Within HSE06, CuTaO3 [R-3c] is found to have a density ρ of 8.794 g/cm³, an average nearest-neighbour interatomic distance of 2.001 Å, a unit-cell edge length a of 5.225 Å, a c-axis lattice parameter of 14.02 Å and an average distance from the Cu site to its 3 nearest neighbors of 2.046 Å. Mg4ZnCdS6 [C2/m] was studied in PBEsol, where its wavenumber of the lowest-lying optical phonon at the Brillouin zone centre (negative if imaginary) equals 70.79 1/cm, its relative permittivity εr (electronic contribution, averaged over directions) equals 6.608 and its static refractive index n(0) averaged over directions equals 2.571. Within HSEsol, Ba3Cd3SbAs2H3 [R3] is found to have a volume of 23.2 Å³/atom. Ni2In3 [P-3m1] was studied in PET-OMAD-S (machine-learned potential) (remark: without LO-TO splitting), where its highest phonon wavenumber at q = 0 (without LO–TO splitting) equals 215 1/cm. Within r2SCAN, Sr2As2O2S3 [C2/m] is found to have a volume of 20.4 Å³/atom. ordered CsZnAs0.5Sb0.5 [P-6m2] was studied in HSE06, where its theoretical VBM–CBM gap equals 0.33 eV. Na2TlPBr6 [R-3] was studied in PBEsol (remark: without LO-TO splitting), where its highest phonon wavenumber at q = 0 (without LO–TO splitting) equals 263 1/cm. CaIn2SiGe [C2/m] was studied in HSE06, where its formation energy from the elements equals -0.23 eV/atom. Ga3BP4 [R3m] (uniaxial strain ε = +2% along [0001]) was studied in GW (G0W0 from HSE06), where its theoretical Eg^dir equals 1.902 eV. SrPt3Ga2 [P6/mmm] was studied in PBEsol, where its bulk modulus equals 144 GPa. Within PBEsol, Mg2Pd2Ga [Immm] is found to have a volume of 17.2 Å³/atom. Within MACE-MPA-0 (machine-learned potential), Nb5CN4 [P-6m2] is found to have a C44 of 99.78 GPa, an isotropic Poisson ratio (VRH) of 0.328, a longitudinal acoustic velocity (polycrystalline average) of 8.279 km s⁻¹, a speed of sound (shear waves, polycrystal) of 4.191 km s⁻¹ and a Debye characteristic temperature from elastic data of 627.5 K.